compound  system  theory  remark  Arrhenius activation energy at 250 °C, relative to the adsorbed state [eV]  log10 of the forward rate constant from the adsorbed state (s⁻¹) at 250 °C  decadic logarithm of the reverse reaction rate constant, k in s⁻¹, at 250 °C  log10 of the reaction probability at 250 °C
methylated a-SiO₂ slab modeling SiOCH, bearing 2.8 Si-CH₃ groups and 1.4 OH groups per nm²  reaction O-H* + SiMe3Cl → O-SiMe3* + HCl (SiMe3Cl = chlorotrimethylsilane), 1.45 nm² periodic slab, gas held at 10 Pa  transition-state theory on ωB97M-V//r2SCAN+rVV10  r2SCAN+rVV10 missed its lab check on sticking probabilities; one patch of a glass that a learned potential made; the slab may have a lower form  1.37  -1.6  -2.7  -12.7